r2SCAN gives 2H-ScCuO$_2$ (P6$_3$/mmc) (+1.5% strain along the [0001] axis, no transverse cell relaxation) (remark: doubtful) a hole effective mass m$_h$* harmonically averaged over directions of 1.919 mₑ.
PET-OMat-S (machine-learned potential) gives intermetallic Ta$_8$Pb (I4/mmm) an atomic volume of 19.0 A^3/atom.
optB88-vdW predicts that intermetallic RhGa$_2$ (P4/mmm) has an atomic volume of 18.0 A^3/atom.
PET-OMat-S (machine-learned potential) predicts that tantalum digermanide (I4/mmm) has an E$_{form}$ of -0.17 eV per atom.
PBEsol predicts that intermetallic CsCaBi (P4/nmm) (at 3 GPa) has an elastic tensor component C$_{13}$ of 23.55 GPa, an elastic tensor component C$_{33}$ of 45.61 GPa, an elastic tensor component C$_{44}$ of 2.31 GPa, a Poisson's ratio (Voigt–Reuss–Hill average) of 0.388, a longitudinal wave velocity of the polycrystalline aggregate of 2.676 km s⁻¹ and a shear sound speed (polycrystalline) of 1.146 km s⁻¹.
PBEsol gives sodium manganese dioxide (P2/c) a length of lattice vector a of 2.833 Å, a unit-cell edge length b of 6.292 Å, a c of 5.539 Å, a ρ$_{calc}$ of 4.293 g/cm^3, a mean nearest-neighbor separation of 2.013 Å and a conventional unit-cell parameter β of 120.5 °. In the lab, NaMnO2 (β, Pmmn) shows a density of 4.2 g/cm³.
GAM gives SrVF$_6$ (strontium vanadium fluoride) (R$\bar{3}$m) an atomic volume of 13.3 A^3/atom.
HSE06 gives LaSc$_3$As$_4$S$_4$ (Pm) a theoretical band gap of 0.43 eV.